Computed values

ordered Rb0.5Na0.5PbSb0.25As0.75 (space group Cm) was studied in PET-MAD-S 1.6 (machine-learned potential), where its ΔHf equals -0.42 eV/atom.
ScAgCrWO8 (space group I-4m2) was studied in DFT (r2SCAN), where its enthalpy of mixing ΔH_mix from the I-4m2 end members ScAgCr2O8 and ScAgW2O8 equals 40.45 meV per atom.
Within rSCAN, a neutral N vacancy (next to 1 Nb and 3 Ta) in Ta3NbC2N2 (space group P3m1) (32-atom cell) is found to have a density of states within about 0.4 eV of the Fermi energy of 0.446 states/eV per atom.
Within TASK, NdFe2Si2 (space group I4/mmm) is found to have a density of states within about 0.2 eV of the Fermi energy of 0.831 states/eV per atom, a DOS spin polarization near EF of -28.52 % and a largest local magnetic moment (spin contribution) of 3.027 μ_B.
Within hybrid DFT (HSE06), a (100) film of Ba3Al2GeSi (about 11 Å thick (on the ordered crystal's own axes), with Cd for the outermost Al) is found to have a theoretical band gap Eg of 0.00 eV.
Within r2SCAN+SOC, substitutional In on the Ag site in UAgCu4 (space group F-43m) (25% In-doped) (remark: not the ground state) is found to have a density of states within about 0.4 eV of the Fermi energy of 0.720 states/eV per atom, a total spin magnetic moment of the cell of 8.477 μ_B, a largest local magnetic moment (spin contribution) of 2.121 μ_B and a magnitude of the largest atomic orbital magnetic moment of 1.302 μ_B.
Within r2SCAN+D3(BJ), a sheet of NbMoS3Se (space group Cm) (2 layers) is found to have an E_vac − EF of 5.94 eV.
the FePt5Zn4(110) surface (space group P4/mmm) (film thickness 7.9 Å) was studied in SevenNet-l3i5 (machine-learned potential), where its surface energy γ equals 1.42 J/m2.